First-principles data

Si(111) with one H bonded to every outermost Si atom, etch step OH(g) → OH (on its neighbour Si and a further Si), with the surface's Si-Si parted (the first reaction of OH• near the Si-Si back bond of (*Si)2Si(OH)2; once the site has reacted with 1 H2O), surface unit cell of 1.15 nm²; RPBE//r²SCAN+rVV10 (remark: not checked against measurements; its electronic state is in doubt); ΔE from the separated reactants to the product: -1.20 eV
cubic boron arsenide, H at an interstitial site (H_{i}), charge -1, C3v symmetry, atom: the defect's H, with 1 B as neighbours; r2SCAN; Einstein frequency along the stiffest axis (all other atoms fixed): 2346 cm⁻¹; Einstein wavenumber along the intermediate principal axis (all other atoms fixed): 1185 cm⁻¹; Einstein wavenumber along the softest principal axis (all other atoms fixed): 1185 cm⁻¹
Cl atom on the Al-terminated θ-CuAl2(001) surface precovered with 5.5 Cu/nm², 1.46 nm² surface supercell; r²SCAN+rVV10//rev-vdW-DF2 (remark: the same calculation in rev-vdW-DF2 missed its lab check on clean surfaces; the layer has a lower arrangement that the search missed); binding energy to the surface (negative if bound): -4.09 eV; ΔE_ads relative to the clean surface (positive = weaker adsorption): -0.18 eV
gallium nitride (GaN), Li–Mg defect pair (LiGa–MgGa), charge -1, C1 but nearly Cs symmetry, local vibrational mode: the 4th highest of 5, in a phonon gap; r2SCAN (remark: its lab check passed, but had no case like this; a nearby empty level may soften the modes too much); ω_harm: 393 cm⁻¹; ω_harm (⁶Li substituted for ⁷Li at the defect Li): 403 cm⁻¹
MoO2(acac)2 adsorbed on Mo(110) precovered with 9.1 NH per nm², 1.75 nm² cell, acac: acetylacetonate; r²SCAN+rVV10//rev-vdW-DF2 (remark: the same calculation in rev-vdW-DF2 missed its lab check on clean surfaces; the layer rearranges into a higher form than its reference, and a lower one may exist; an adsorbed state may be short-lived; the layer has a lower arrangement that the search missed); ΔE_ads relative to the clean surface (positive = weaker adsorption): 1.15 eV
amorphous In-Ga-Zn-O (In:Ga:Zn = 3:2:1), O atom (bonded to 3 In and 1 Zn; 2.69 Å from the defect) at an O vacancy (charge 0; the missing O was bonded to 3 In; nearest metals In at 1.7 Å, In at 2.0 Å, In at 2.3 Å, Ga at 3.0 Å and Ga at 3.5 Å); HSE06 on r²SCAN geometries (remark: such values missed their lab check; a learned potential made the glass); ¹⁷O quadrupolar coupling constant C_Q: 3.57 MHz
MgO(111) with a bridging OH density of 13.1 nm⁻², band of the skeletal bend at N bonded to two C and Hf (mixed with the antisymmetric Hf-N stretch of N bonded to two C and Hf; rock of CH3 bonded to N; one mode per cell) at the reacting site after the step O-H* + Hf(NMe2)4 → O-Hf(NMe2)3* + HNMe2, 0.9 nm² supercell; PBEsol (remark: not checked against measurements; the product may have lower forms); IR intensity per cell from the dynamic dipole normal to the surface: 19 km/mol
the reaction Si2H6* → SiH3SiH2* + H* on Rh(111) precovered with 1.3 hfac per nm², 1.57 nm² cell, hfac: hexafluoroacetylacetonate; RPBE//rev-vdW-DF2 (remark: it may split as it lands; no saddle was found on the path; further bonds break past the saddle; the reactant is unbound in this method, so this means little; the top lies below the separated reactants or products); barrier along the proposed path, relative to the adsorbed reactant: -0.01 eV
baddeleyite-type hafnium oxide, S–Ti defect pair (SO–TiHf), charge -2, spin 1, on the O site with 3 Hf at a mean 2.08 Å, about C1 symmetry, nucleus: S with 1 Ti at 2.33 Å and 3 Hf at 2.36 to 3.07 Å, part of the defect, 2.33 Å from the atom with the most spin; PBEsol on HSE06 geometries (remark: the isotropic part lacks core polarization); isotropic ³³S hyperfine constant: -5.03 MHz; anisotropic ³³S hyperfine parameter b (A∥ = a + 2b): 0.40 MHz
α-cristobalite SiO2(101) with 4.9 single silanols per nm², band of the bend of CH bonded to two C and Ru (the 5th highest in wavenumber of 6 such; 2 modes per cell) at the reacting site before the step O-Ru(C5H5)(CO)2* + H2O → O-Ru(OH)(CO)2* + CpH (earlier: RuCpEt(CO)2 binds at O-H and loses Et as C2H6), 1.6 nm² cell; r²SCAN+rVV10 (remark: such values missed their lab check in r2SCAN+rVV10); ν̃_harm of the band's lowest-wavenumber component: 936 cm⁻¹; harmonic wavenumber of the highest mode in the band: 950 cm⁻¹
transition state of the gas-phase protolysis Ir(Me-amd)(CO)2 + HCOOH → Ir(HCOO)(CO)2 + HMe-amd, singlet path; HMe-amd: N,N'-dimethylacetamidine, Me-amd: N,N'-dimethylacetamidinate; ωB97X-D3(BJ); forming H–N bond length: 1.11 Å; forming-bond H-N Mayer BO: 0.71
amorphous In-Ga-Zn-O (In:Ga:Zn = 2:1:3), In atom (bonded to 6 O; to 5 O without the defect; 3.62 Å from the defect) at interstitial H (charge -1; as H on metal; nearest metals Zn at 1.7 Å, In at 1.9 Å, Zn at 2.9 Å, Zn at 3.4 Å and Ga at 3.5 Å); LAK on r²SCAN geometries (remark: such values missed their lab check, which had only other elements; a learned potential made the glass; usually not the lowest form at this charge; includes a lasting rearrangement of the glass); C_Q (e²qQ/h) of ¹¹⁵In: -219 MHz
the gas-phase protolysis TaBr4Cl + HCl → TaBr3Cl2 + HBr; transition-state theory with Eckart tunneling on ωB97M-V//ωB97X-D3(BJ) (remark: this method missed its lab check on rates); high-pressure-limit log₁₀(reaction efficiency per collision) at 100 °C: -6.7; high-pressure-limit log₁₀(reaction efficiency per collision) at 200 °C: -6.1; high-pressure-limit log₁₀(reaction efficiency per collision) at 300 °C: -5.7; high-pressure-limit log₁₀(reaction efficiency per collision) at 400 °C: -5.4
hexagonal boron nitride, Mg-on-B substitution (MgB), at the measured lattice, charge +1, spin 1, about C3v symmetry, nucleus: B with 3 N at 1.44 to 1.45 Å, 3.82 Å from the atom with the most spin, mean of 3 alike; HSE06 (remark: in a test radical the isotropic part was over 25% off the all-electron value); a_iso(¹¹B): -0.84 MHz; ¹¹B anisotropic hyperfine constant b (A∥ = a + 2b): 0.25 MHz
clean Si(111)-(2×2) with adatoms, neutral Pb atom on Si's site, surface cell area 1.54 nm²; r²SCAN+rVV10 (remark: this method missed its lab check); energy change on moving the atom from the sixth atomic layer into an adatom's place, negative if favourable: -1.89 eV; E_seg (layer 6 → layer 1, site beneath an adatom), negative if favorable: -0.97 eV; E_seg (layer 6 → layer 1, threefold site), negative if favorable: -1.31 eV; ΔE_seg(L6→L2), negative for favourable segregation: -0.54 eV; E_seg (layer 6 → layer 3), negative if favorable: -0.27 eV
the aqueous oxidation of the Ge-Ge bond of GeH2(GeH3)-GeH3 (a cluster model of germanium) by HO2⁻, 2 further explicit waters, etchant at 1 mol/L, one-step oxidation; PBE0-D3(BJ)/SMD//B3LYP-D4 (remark: this method missed its lab check); complexation free energy at 25 °C (reactant complex minus separated reactants): 27.0 kJ/mol; ΔGTS relative to separated reactants, 2 Ge-O bond formations, Ge-Ge scission, O-O scission and H transfer, 25 °C: 109.8 kJ/mol; relative free energy of the product complex (PC) at 25 °C, with the sum of the isolated reactants set to zero: -305.4 kJ/mol
monoclinic ZrO2 (space group P21/c), Cl on O's site next to La on Zr's site, in its lowest form at each charge; DD-r²SCAN (remark: not checked against measurements); minimum principal component of the elastic dipole tensor, charge state +2, Fermi level at the valence band maximum (positive for expansion): 16.2 eV; P2 (principal elastic dipole components ordered P1 ≤ P2 ≤ P3, positive = expansive), q = +2, EF = E_VBM: 29.6 eV; maximum principal elastic dipole, charge +2, EF − E_VBM = 0 (positive for expansion): 32.0 eV
bixbyite indium oxide, Ni at an interstitial site (Ni_{i}), defect charge of +4; PBEsol (partly with r²SCAN force constants) + T-matrix (remark: not checked against measurements; the defect's scattering is probably a little low; a charged defect's resonance can depend on the cell's size); lowest phonon resonance frequency (sharp or broad resonance) in the scattering phase shifts: 2.0 THz
interstitial hydrogen in the subsurface region of TiN(100), 1.4 H atoms/nm², lowest-energy site within 2.15 Å below the surface; rev-vdW-DF2; lowest of the three H normal-mode frequencies in a rigid host: 866 cm⁻¹; H vibrational frequency (second highest of three modes, frozen lattice): 1255 cm⁻¹; highest of the three vibrational frequencies of H (host atoms fixed): 2681 cm⁻¹
a shorted capacitor of polar (Pca21) Hf0.5Zr0.5O2 (001) between O-ended IrO2(100) electrodes, 8 cation planes thick, ordered alloy, rutile IrO2 strained to fit the film, abrupt single-domain model, polarization counted from cubic fluorite, with 1/2 O removed for each outermost cation at its top interface, polarized toward the top interface; TASK on r²SCAN+rVV10 geometries (remark: not checked against measurements; an electrode reconstructed; the film became distorted at an interface); out-of-plane electric field in the film (negative when opposite to the polarization): -11.5 MV/cm
NH2/NH-terminated β-Si3N4(0001) (6.0 NH2 nm⁻², 6.0 NH nm⁻²), band of the C-H stretch of CH2 bonded to C and N (mixed with the C-H stretch of CH3 bonded to N; the lower in wavenumber of 2 such; 4 modes per cell) at the reacting site after the step N-H* + Hf(NEtMe)4 → N-Hf(NEtMe)3* + HNEtMe, 1.5 nm² supercell; r²SCAN+rVV10 (remark: such values missed their lab check in r2SCAN+rVV10; the product may have lower forms); ν̃_harm of the band's lowest-wavenumber component: 2861 cm⁻¹; harmonic wavenumber of the highest mode in the band: 2907 cm⁻¹
clean GaP(110), etch step *GaF2 + HF(g) → *GaF2-F + H (on 1 P), where F is shared with Ga (HF splitting its H-F bond; once the site has reacted with 2 HF), surface unit cell of 1.25 nm²; transition-state theory on HSE06-D3(BJ)//r²SCAN+rVV10 (remark: not checked against measurements; a barrierless path may exist); decadic logarithm of the reaction rate constant in s⁻¹ for an intermediate passing over the barrier at 25 °C: 2.2; decadic logarithm of the reaction rate constant in s⁻¹ for an intermediate passing over the barrier at 250 °C: 6.6; decadic logarithm of the reaction rate constant in s⁻¹ for an intermediate passing over the barrier at 600 °C: 8.9
ferroelectric lithium niobate, Gd-on-Nb substitution (GdNb); r²SCAN with HSE06 band edges; ZPL energy for electron capture by the +2 charge state: 3.42 eV
amorphous In-Zn oxide (In:Zn = 1:3), O atom (bonded to 2 In and 2 Zn; 2.97 Å from the defect) at an O vacancy holding one H (charge -1; as H on metal; the missing O was bonded to 1 In and 3 Zn; nearest metals In at 1.5 Å, Zn at 1.8 Å, Zn at 1.9 Å, Zn at 2.2 Å and In at 3.3 Å); r2SCAN (remark: not checked against measurements; a learned potential made the glass; it may ionize in a larger cell; metals trap two of the electrons, and in HSE06 such forms are almost never as stable as charge +1; without the cell's charged background, about 0.2 eV higher per unit of positive charge; with the core hole its sign may differ); O 1s XPS binding energy shift (initial-state approximation) referenced to the mean of all O sites in the defect-free film: 0.41 eV; initial-state ΔBE(O 1s) vs. the same atom without the defect: -0.04 eV
shorted Ir(110)/t-ZrO2(100) (P42/nmc)/Ir(110) capacitor, 8 cation planes, clamped to the polar-phase lattice, pseudocubic indexing, fourfold axis in-plane along the polar phase's long axis, fcc iridium electrodes lattice-matched to the film, ideally abrupt, monodomain; RPBE on r²SCAN+rVV10 geometries (remark: not checked against measurements); E(capacitor) − E(same capacitor, polar film): 19 meV per formula unit; areal interface-plus-field energy relative to the polar capacitor: -0.22 J m⁻²
SiC (space group P63mc), C on Si's site at the C core of the Frank partial of vacancy type, 4H polytype, Burgers vector 1/4[0001], line along ⟨11-20⟩, fault plane (0001), lowest core structure found, one defect per 12.3 Å of line; dielectric-dependent r²SCAN hybrid on r²SCAN geometries (remark: the same calculation in r2SCAN missed its lab check in Si); dislocation binding energy of the defect with charge 0, positive if attractive: 2.10 eV
oxygen vacancy near the interface between Al2O3 and As-terminated In0.5Ga0.5As(001), 3.0 Å into the amorphous Al2O3 from interface 2, the lower As-terminated (001) face of In0.5Ga0.5As against Al2O3, at a site bonded to 3 Al; TASK (remark: one site in one model; shallow levels aren't counted; includes a wider rearrangement of the stack); q (E_VBM ≤ EF ≤ E_CBM, In0.5Ga0.5As): 0.00 e
Ge(110) surface with H termination, reaction Si(SiH3)4(g) + H* → Si(SiH3)3* + SiH4(g) (exchange with a surface group; the two bonds swap partners) at a surface Ge atom, surface cell area 1.36 nm²; HSE06-D3(BJ)//r²SCAN+rVV10 (remark: not checked against measurements); E_ads of the unreacted molecule (negative = bound): -0.56 eV; E_rxn (separated products vs. separated reactants): -0.65 eV
adsorbed Cl atom on the Si-terminated NiSi2(111) surface precovered with 7.8 CO/nm², 1.15 nm² surface supercell; optB88-vdW//rev-vdW-DF2 (remark: the same calculation in rev-vdW-DF2 missed its lab check on clean surfaces; the layer rearranges into a lower form than its reference; an adsorbed state may be short-lived; the layer has a lower arrangement that the search missed; the layer is metastable); binding energy to the surface (negative if bound): -3.47 eV
SiCl4 adsorbed on the Si-terminated CoSi2(111) surface precovered with 16.1 Si atoms/nm², 1.12 nm² surface supercell; RPBE//rev-vdW-DF2 (remark: the same calculation in rev-vdW-DF2 missed its lab check on clean surfaces); binding energy to the surface (negative if bound): 0.22 eV; ΔE_ads relative to the clean surface (positive = weaker adsorption): 0.00 eV
Hf-substituted rutile GeO2 (P42/mnm) ([Hf] = 1.5×10²¹ cm⁻³, 4.17% of Ge sites), neutral dopants arranged periodically, fixed undoped r2SCAN cell, without spin-orbit interaction; r2SCAN (remark: not checked against measurements); change in VBM energy due to doping, with the host atom cores as reference: -0.011 eV; spectral weight PKm(k) of the valence band edge state: 99 %; Hf character at the top of the valence band: 0.1 %; CBM shift upon doping, with host-core alignment: 0.210 eV; remaining spectral weight at the bottom of the conduction band: 94 %; Hf contribution to the conduction band minimum: 0.6 %
hydroxylated anatase TiO2(001), with 4.7 terminal OH per nm², C atom (in C11H24N3Zr; bonded to 3 H and N; one of 6 alike) of reacted ZrCp(NMe2)3 (turned into C11H24N3Zr (with H from the slab, on O)), coverage 0.78 per nm²; r²SCAN on r²SCAN+rVV10 geometries (remark: the real surface's full reconstruction is left out; other products may be lower); net Bader charge of the carbon atom in the ground state: 0.45 e; QTAIM charge of C in the presence of the core hole, including the hole's charge: -0.73 e; gain in QTAIM electron population of the adsorbate due to the core hole (exaggerates the charge transfer): 0.07; initial-state ΔBE(C 1s) range across like atoms (max − min): 0.84 eV